compound, case, functional, remark, bond dissociation enthalpy at 298 K [kJ/mol], Gibbs energy of reaction at 298 K and 1 bar [kJ/mol], Gibbs energy of reaction at 500 K and 1 bar [kJ/mol], Gibbs energy of reaction at 700 K and 1 bar [kJ/mol]
gas-phase reaction Ru(nacnac)2 → Ru(nacnac) + nacnac, "nacnac: N,N'-dimethyl-2,4-pentanediiminato", ωB97M-V//PBE0-D3(BJ), not checked against measurements; a ground state's spin is unsure, 406.7, 334, 284, 234